Calculations on P6$_{3}$/mmc InSe (0001)/P6$_{3}$mc InN (0001)A with r²SCAN+rVV10 yield an interfacial work of separation of 0.677 J/m^2 and a shortest interfacial contact distance of 1.82 Å.

With r²SCAN+rVV10, we obtain for Fm$\bar{3}$m SnF$_{3}$ (100)/Pnma YCuS$_{2}$ (100) an interfacial work of separation of 0.758 J/m^2, a shortest interfacial contact distance of 2.24 Å and an interface dipole Δ of 0.135 eV.

With r²SCAN+rVV10, we obtain for Pm$\bar{3}$m NdHg (111)/P4/mmm CoPt (101) an interfacial work of separation of 2.91 J/m^2, a shortest interfacial contact distance of 2.45 Å and a work function of NdHg minus that of CoPt of -2.49 eV.

Calculations on P4$_{2}$/mnm Ti$_{2}$N (110)/P2$_{1}$/c La$_{2}$SiO$_{5}$ (010), coincidence cell 2 with r²SCAN+rVV10 (remark: this method failed a lab check: work of separation) yield an interfacial work of separation of 1.49 J/m^2.

With r²SCAN+rVV10, we obtain for Cmcm YGe(001) on Fm-3m Cu(111), fit 2 an interfacial work of separation of 2.21 J/m^2, a shortest interfacial contact distance of 2.40 Å and a work function of YGe minus that of Cu of -1.62 eV.

Calculations on I4/mmm SrO$_{2}$ (001)/Cmc2$_{1}$ Si$_{2}$N$_{2}$O (110) with r²SCAN+rVV10 yield an interfacial work of separation of 1.64 J/m^2, a shortest interfacial contact distance of 1.75 Å and an interface dipole Δ of -2.50 eV.

With r²SCAN+rVV10, we obtain for F$\bar{4}$3m CdTe (110)/Pnma La$_{2}$TiO$_{5}$ (001) an interfacial work of separation of 0.450 J/m^2, a shortest interfacial contact distance of 2.14 Å and an interface dipole Δ of 0.708 eV.

With r²SCAN+rVV10, we obtain for Pm-3m LaPb3(110) on F-43m ZnSe(110) (remark: this method failed a lab check: work of separation) an interfacial work of separation of 0.724 J/m^2.

Calculations on P2/c MgWO$_{4}$ (110)/Ia$\bar{3}$ In$_{2}$O$_{3}$ (110) with r²SCAN+rVV10 yield an interfacial work of separation of 1.99 J/m^2, a shortest interfacial contact distance of 1.96 Å and an interface dipole Δ of 0.906 eV.

With r²SCAN+rVV10, we obtain for P63mc AlN(10-10) on P6322 BaAl2O4(0001) an interfacial work of separation of 2.80 J/m^2, a shortest interfacial contact distance of 1.79 Å and an interface dipole Δ of 0.776 eV.

Calculations on Pnnm InS(010) on F-43m BeTe(110) with r²SCAN+rVV10 yield an interfacial work of separation of 0.931 J/m^2, a shortest interfacial contact distance of 2.02 Å and an interface dipole Δ of 0.981 eV.

With r²SCAN+rVV10, we obtain for the LaScO$_{3}$ (100)/Cd (0001) interface (remark: this method failed a lab check: a work of adhesion's change between two substrates) an interfacial work of separation of 0.690 J/m^2, a work of adhesion (capped at twice the metal surface energy) of 0.686 J/m^2 and a wetting angle θ of 60.5 degrees.

With r²SCAN+rVV10, we obtain for Fm-3m Xe(111) on P-3m1 SrMg2As2(0001) an interfacial work of separation of 0.171 J/m^2, a shortest interfacial contact distance of 3.43 Å and an interface dipole Δ of -0.854 eV.

With r²SCAN+rVV10, we obtain for P6/mmm TaB$_{2}$ (10$\bar{1}$1)/Pnma BeAl$_{2}$O$_{4}$ (010) (remark: this method failed a lab check: work of separation) an interfacial work of separation of 1.04 J/m^2.

With r²SCAN+rVV10, we obtain for R$\bar{3}$m NiCl$_{2}$ (0001)/Pm$\bar{3}$m BaSnO$_{3}$ (100) an interfacial work of separation of 0.361 J/m^2, a shortest interfacial contact distance of 3.06 Å and an interface dipole Δ of -0.402 eV.

With r²SCAN+rVV10, we obtain for R$\bar{3}$ Mo$_{3}$Te$_{4}$ (10$\bar{1}$1)/P6$_{3}$/mcm Ti$_{5}$Si$_{3}$ (10$\bar{1}$0), coincidence cell 2 an interfacial work of separation of 2.18 J/m^2, a shortest interfacial contact distance of 2.55 Å and a work function of Mo$_{3}$Te$_{4}$ minus that of Ti$_{5}$Si$_{3}$ of 1.42 eV.

Calculations on F-43m GaP(110) on C2/m Sc2Si2O7(110) with r²SCAN+rVV10 yield an interfacial work of separation of 0.469 J/m^2, a shortest interfacial contact distance of 2.12 Å and an interface dipole Δ of 0.742 eV.

Calculations on F$\bar{4}$3m SiC (110)/P$\bar{3}$m1 CaMg$_{2}$N$_{2}$ (0001) with r²SCAN+rVV10 yield an interfacial work of separation of 2.20 J/m^2, a shortest interfacial contact distance of 1.79 Å and an interface dipole Δ of 3.09 eV.

With r²SCAN+rVV10, we obtain for Fm$\bar{3}$m NaI (100)/F$\bar{4}$3m InP (110) an interfacial work of separation of 0.227 J/m^2, a shortest interfacial contact distance of 2.90 Å and an interface dipole Δ of -0.593 eV.

With r²SCAN+rVV10, we obtain for Pnma Co$_{2}$Si (101)/Pmmn Cu$_{3}$Sn (021), coincidence cell 2 an interfacial work of separation of 3.14 J/m^2, a shortest interfacial contact distance of 2.34 Å and a work function of Co$_{2}$Si minus that of Cu$_{3}$Sn of 0.425 eV.

With r²SCAN+rVV10, we obtain for R$\bar{3}$m As (0001)/P6$_{3}$/mmc Ti$_{3}$Al (0001) an interfacial work of separation of 2.34 J/m^2, a shortest interfacial contact distance of 2.41 Å and a work function of As minus that of Ti$_{3}$Al of 0.0675 eV.

Calculations on P6$_{3}$/mmc Ho (10$\bar{1}$0)/P6$_{3}$/mmc Al$_{5}$C$_{3}$N (0001) with r²SCAN+rVV10 (remark: this method failed a lab check: work of separation) yield an interfacial work of separation of 1.44 J/m^2.

With r²SCAN+rVV10, we obtain for R$\bar{3}$c NdAlO$_{3}$ (11$\bar{2}$0)/F$\bar{4}$3m InP (110) an interfacial work of separation of 0.870 J/m^2, a shortest interfacial contact distance of 2.17 Å and an interface dipole Δ of -0.145 eV.

With r²SCAN+rVV10, we obtain for R$\bar{3}$m HgIn (01$\bar{1}$2)/Fm$\bar{3}$m Rb$_{2}$S (111) (remark: this method failed a lab check: work of separation) an interfacial work of separation of 0.447 J/m^2.